Calculated properties

monoclinic ordered Cd0.5Zn0.5S (Pm, #6), +1.5% (001) biaxial strain, out-of-plane dimension fixed by PBEsol -> hole mass (harmonic mean over directions) 0.336 m_e, energy relative to the unstrained cell 4.052 meV/atom, mean in-plane stress, positive in tension 2.196 GPa
rhombohedral YAl3O6 (R3, #146), +0.8% axial strain in the [0001] direction by r2SCAN (remark: doubtful) -> hole mass (harmonic mean over directions) 2.152 m_e
KAlTi2O6 (Amm2) by PBEsol (remark: doubtful) -> hole mass (harmonic mean over directions) 1.819 m_e
trigonal LaLuAl2O6 (P-3m1, #164), +1.5% (11-20) biaxial strain by r2SCAN -> hole mass (harmonic mean over directions) 1.970 m_e, energy relative to the unstrained cell 3.562 meV/atom, mean in-plane stress, positive in tension 3.299 GPa
rhombohedral SrCN2 (R-3m, #166), in the unit cell of CaCN2 by PBE -> hole mass (harmonic mean over directions) 0.766 m_e
trigonal CdZn3S2Se2 (P3m1, #156) by PBE+D3 -> hole mass (harmonic mean over directions) 0.353 m_e
rhombohedral CdZnSi2O6 (R3, #146) by r2SCAN (remark: doubtful) -> hole mass (harmonic mean over directions) 2.137 m_e
hexagonal ordered AlSe0.5S0.5 (P-6m2, #187) by PBEsol+D3 -> hole mass (harmonic mean over directions) 0.495 m_e